Zr3CN2(001) surface (#71), film thickness 19.5 Å by PBEsol => density of states N(E) averaged over approximately EF ± 0.2 eV 0.304 states/eV per atom
CoIrSi2 (#4), neutral Si-site vacancy (next to 3 Co, 4 Ir and 6 Si), supercell size: 32 atoms by PBE => mean radial displacement of the defect's first coordination shell (positive outward) -0.035 angstrom, maximum host-atom displacement Δr_max 0.236 angstrom
Zn4SSe2Te (P3m1), (11-20) surface, 4.1 Å film by PBE => nearest-neighbor distance averaged over all atoms 2.378 angstrom, slab thickness d between the centres of the outermost atoms 2.916 angstrom, minimum atomic pair distance r_min 2.271 angstrom
SiGeC4N8 (#215) by PBE => crystal density 1.382 g/cm^3, nearest-neighbor distance averaged over all atoms 1.284 angstrom, a 6.793 angstrom, average nearest-neighbor distance around Si (CN = 4) 1.685 angstrom, average nearest-neighbor distance around Ge (CN = 4) 1.779 angstrom
SnGeSeTe (#26), freestanding sheet, layer number N = 1 by HSE06@PBE => calculated lowest direct band-gap energy E_dir 1.312 eV
Zr2Br3Cl5 (P1) by LDA (remark: doubtful: it includes the strain energy of another functional's geometry) => E_form -1.89 eV per atom
AlAu (#11) by PBE => a 6.351 angstrom, b-axis length 3.487 angstrom, unit-cell parameter c 6.412 angstrom, crystal density 10.48 g/cm^3, nearest-neighbor distance averaged over all atoms 2.625 angstrom, lattice angle β of the conventional cell 90.11 degrees [experiment: density = 10.7 g/cm³ (monoclinic B31)]
ZnMg2(10-10) surface (#189), film thickness 18.5 Å by PBE => specific surface energy 0.66 J/m²
indium monoantimonide (InSb) (#129), freestanding sheet, 2-layer slab by PBE+D3(BJ) => cleavage energy Ecl 0.86 J/m²
AuCu (Pmmn), (100) surface, 7.0 Å film by PBE (remark: doubtful: it includes the strain energy of another functional's geometry) => specific surface energy 1.14 J/m²
LiIn (Pm-3m), (110) surface, 18.9 Å film by PBEsol => specific surface energy 0.48 J/m²
Pb2InMgNa4 (#187) by PBE => cell volume per atom 30.6 Å³ per atom